DFT results

antiparallel bilayer of SnS2 on GaSe midway between AbbA BaC and AbbA CbA stacking, sites lettered from the bottom, anions in capitals, strained to a common lattice by DFT-LDA (remark: not checked against measurements) => E − E(AbbA BaC) 16.85 meV per unit cell, distance from the top atomic plane of the lower layer to the bottom atomic plane of the upper layer 3.077 angstrom, electrostatic potential offset between vacuum plateaus (top minus bottom) -113.3 mV